{"formula": "Ca₂YS₃", "sg": "#164", "xc": "r2SCAN meta-GGA", "net spin moment [μ_B/atom]": 0.0}
{"formula": "BaSi(BO₃)₂", "sg": "#148", "xc": "r2SCAN meta-GGA", "net spin moment [μ_B/atom]": 0.0}
{"formula": "K₂Na₂CdP₂", "sg": "#166", "xc": "r2SCAN+rVV10", "net spin moment [μ_B/atom]": 0.0}
{"formula": "Ti₂Hg₂C", "sg": "#164", "xc": "r2SCAN meta-GGA", "net spin moment [μ_B/atom]": 0.0}
{"formula": "K2NiF6", "sg": "Fm-3m", "xc": "r2SCAN meta-GGA", "net spin moment [μ_B/atom]": 0.0}
{"formula": "Dion–Jacobson layered perovskite CsBa₂Ta₃O₁₀", "xc": "HSE06 hybrid DFT", "net spin moment [μ_B/atom]": 0.0}
{"formula": "ZnF₂", "sg": "#227", "xc": "r2SCAN meta-GGA", "net spin moment [μ_B/atom]": 0.0}
{"formula": "Sc₆FeTe₂", "sg": "#189", "xc": "r2SCAN meta-GGA", "net spin moment [μ_B/atom]": 0.2}
{"formula": "AcCrO₃", "sg": "#221", "xc": "r2SCAN+rVV10", "net spin moment [μ_B/atom]": 0.0}
{"formula": "osarsite (OsAsS)", "sg": "#14", "xc": "r2SCAN meta-GGA", "net spin moment [μ_B/atom]": 0.0}
{"formula": "Na2Ca3AuSb3", "sg": "Imm2", "xc": "HSE06 hybrid DFT", "net spin moment [μ_B/atom]": 0.0}
{"formula": "CsBiSnSe₃", "sg": "#156", "xc": "r2SCAN+rVV10", "net spin moment [μ_B/atom]": 0.0}
{"formula": "SrHgO₂", "sg": "#166", "xc": "r2SCAN+rVV10", "net spin moment [μ_B/atom]": 0.0}
{"formula": "Rb₂AuRhF₆", "sg": "#225", "xc": "r2SCAN+rVV10", "net spin moment [μ_B/atom]": 0.0}
{"formula": "KAlF₄", "sg": "#46", "xc": "r2SCAN meta-GGA", "net spin moment [μ_B/atom]": 0.0}
{"formula": "Mg2CuAsS", "sg": "P3m1", "xc": "r2SCAN meta-GGA", "net spin moment [μ_B/atom]": 0.0}